RaMgPH (space group P3m1, no. 156), -0.5% equibiaxial strain in (0001) by rVV10+SOC -> lowest optical phonon at the zone centre (negative if imaginary) 117.7 cm⁻¹
ScZn2 (space group P-62m) by DFT-HSE06 -> computed band gap 0.0 eV
LiBaScAs2 (space group I-4m2, no. 119) by MACE-MPA-0 (machine-learned potential) -> bulk modulus 42 GPa
MgZn2Ir (space group Fm-3m, no. 225) by DFT-PBEsol -> volume 14 Å³/atom
1T-HfS2 (space group P-3m1), +1.2% uniaxial strain along [1-100] by M05 -> computed band gap 2.8 eV [experiment: HfS2 (P-3m1): band gap = 1.96 eV (n-type)]
Ti3Mg5 (space group Pmmm, no. 47), cell parameters taken from Ti3In5 by DFT-r2SCAN -> mean distance to the nearest neighbour 2.978 Å, mean distance from the Mg site to its 12 nearest neighbours 3.052 Å
Sr3Bi2Se6 (space group R-3m, no. 166) by rVV10 -> bulk modulus 41 GPa
SrMg2O3 (space group Immm, no. 71) by GAM -> volume 13 Å³/atom
CaHfSb2 (space group R3m, no. 160) by DFT-r2SCAN -> density 6.753 g/cm³, mean distance to the nearest neighbour 2.984 Å, lattice constant a 4.201 Å, lattice constant c 22.30 Å, mean distance from the Hf site to its 6 nearest neighbours 2.928 Å
Au6LiAg (space group Cmmm, no. 65) by DFT-r2SCAN -> volume 17 Å³/atom
CuGe2As3 (space group Cc, no. 9) by DFT-PBEsol -> bulk modulus 72 GPa
Y2OsAgC (space group P4/mmm, no. 123) by DFT-r2SCAN -> density 8.380 g/cm³, mean distance to the nearest neighbour 2.406 Å, lattice constant a 4.995 Å, lattice constant c 3.874 Å, mean distance from the Os site to its 2 nearest neighbours 1.937 Å
In3GaSe2S2 (space group R3m, no. 160), -1.5% [11-20] uniaxial strain by HSE06+D3(BJ) -> lowest optical phonon at the zone centre (negative if imaginary) 22.52 cm⁻¹
HgInPSe (space group R3m, no. 160) by DFT-HSE06 -> computed band gap 0.6 eV
BeZn5S4Se2 (space group P3m1, no. 156) by DFT-r2SCAN -> hole mass (harmonic mean over directions) 0.460 m_e
Fr4ClBr3 (space group Pm-3m, no. 221) by DFT-PBEsol -> formation energy -1.8 eV/atom